Computed values

compound & space group & system & functional & remark & result \\
\hline
C6H4BBrO2 & C2/c & -0.75% biaxial strain in the (001) plane & rVV10 & doubtful & hole eff. mass (directional harmonic avg.) 2.899 m_e \\
trigonal Bi$_{4}$P$_{2}$Se$_{3}$ & P$\bar{3}$m1, No. 164 & - & TASK & - & hole eff. mass (directional harmonic avg.) 0.287 m_e \\
hexagonal SrHOF & P6$_{3}$mc, No. 186 & +1.5% shear strain between [1-100] and [11-20] & PBEsol & doubtful & hole eff. mass (directional harmonic avg.) 6.224 m_e \\
orthorhombic C$_{3}$H$_{20}$N$_{4}$Se$_{10}$ & Fmm2, No. 42 & on the lattice of C3H20N4S10 & r²SCAN+D3(BJ) & doubtful & hole eff. mass (directional harmonic avg.) 2.091 m_e \\
triclinic C$_{38}$H$_{40}$Cl$_{6}$N$_{6}$O$_{2}$S$_{2}$ & P$\bar{1}$, No. 2 & at 0.5 GPa & AM05 & - & hole eff. mass (directional harmonic avg.) 0.924 m_e \\
monoclinic Ba$_{2}$SrMgS$_{4}$ & P2/m, No. 10 & - & PBEsol & - & hole eff. mass (directional harmonic avg.) 0.506 m_e; shear modulus (VRH average) 27.08 GPa; Young's modulus (Voigt–Reuss–Hill average) 69.29 GPa; ν (Hill average) 0.280; aggregate compressional wave velocity V$_{P}$ 4.702 km s⁻¹ \\
trigonal CaBSbO$_{5}$ & P3$_{1}$21, No. 152 & - & PBEsol & doubtful & hole eff. mass (directional harmonic avg.) 1.728 m_e \\
tetragonal Rb$_{2}$SBr$_{4}$ & I4/mmm, No. 139 & - & rSCAN & doubtful & hole eff. mass (directional harmonic avg.) 7.357 m_e \\